First-principles data

Compound, Space group, System, Functional, Remark, Result
ZrCrB, P4/nmm, -, SevenNet-0 (machine-learned potential), -, elastic stiffness coefficient c44 49.61 GPa; νH 0.348
Ba₂ZnSn (110), Fm3̄m, 11.6-Å-thick slab, LDA, doubtful: it includes the strain energy of another functional's geometry, E_surf 0.6 J/m²
Fe₅Co₂Ni, Pm, -, r2SCAN, -, density of electronic states g(E) within roughly 0.4 eV on either side of the Fermi level 0.601 states/eV per atom; DOS spin polarization near EF -55.93 %; highest spin magnetic moment among all atomic sites 2.905 μB
CoAg₃Al₃ (112̄0), R3m, 7.1-Å-thick slab, EAM (force field), -, E_surf 1.2 J/m²